formula & symmetry & functional & density of states at the Fermi energy [per eV per atom] \\
\hline
Sc4SiSe2 & Cmcm & r2SCAN & 0.63 \\
Y2MoCrC3 & Cm & r2SCAN & 0.41 \\
CHf$_{2}$ & Pnma & r2SCAN & 0.54 \\
AgMg$_{2}$Zr$_{2}$ & I4/mmm & r2SCAN & 0.64 \\
CoS$_{6}$Zr$_{3}$ & R$\bar{3}$ & r2SCAN & 0.34 \\
GaNi$_{4}$Si$_{3}$Y$_{2}$ & P$\bar{4}$m2 & r2SCAN & 0.54 \\
Hf$_{2}$Rh$_{3}$Sc & P4/mmm & r2SCAN & 0.80 \\
Cr$_{5}$MnNb$_{6}$ & Immm & r2SCAN & 0.82 \\
PdCu5 & C2/m & r2SCAN & 0.30 \\
Sn6SbAs2Te3 & C2/m & r²SCAN+rVV10 & 0.53 \\
ordered TiPdAuIn$_{0.5}$Al$_{0.5}$ & P$\bar{4}$m2 & r2SCAN & 0.52 \\
NbRhPd2 & P4/mmm & r2SCAN & 0.28 \\
HfNb2Ir & F-43m & r2SCAN & 0.78 \\
CuFe$_{5}$Pt$_{6}$ & Cmmm & r2SCAN & 0.45 \\
Ca2Lu2Sn2O & I4/mmm & r2SCAN & 0.064 \\
Au$_{4}$BaGe$_{12}$ & Im$\bar{3}$ & r2SCAN & 0.24 \\
K$_{3}$O$_{6}$Rh$_{2}$ & R$\bar{3}$ & r2SCAN & 0.11 \\
ErNiSn & Pnma & r2SCAN & 0.50 \\
Co$_{2}$Te$_{3}$V & P2$_{1}$/m & r²SCAN+rVV10 & 0.39 \\
Ag$_{3}$AuBa$_{2}$Bi$_{4}$ & P$\bar{4}$m2 & r²SCAN+rVV10 & 0.34 \\
C$_{2}$FeY & Amm2 & r2SCAN & 0.037 \\
Mg$_{4}$PdPt$_{5}$ & Pmmm & r2SCAN & 0.39 \\
Ba6Ga2NF & Fm-3m & r²SCAN+rVV10 & 0.59 \\
Pd9Cu2Sn & P4/mmm & r2SCAN & 0.86 \\